DFT results

Within r2SCAN, In3 Mg1 Sr4 [R-3m] is found to have a root-mean-square Fermi velocity of 6.46 10⁵ m/s, a plasma frequency along a of 3.91 eV, a plasma frequency along b of 3.91 eV and a plasma frequency along c of 3.96 eV.
Hg3 In4 S1 [R-3m] was studied in r²SCAN+rVV10, where its formation energy equals -0.19 eV/atom.
Within r2SCAN, AgAlTe2 [I-42d] is found to have a formation energy of -0.44 eV/atom.
TlV2Cl8 [C2/m] was studied in r2SCAN (remark: the magnetic order is undecided), where its net magnetic moment equals 0.27 μB/atom.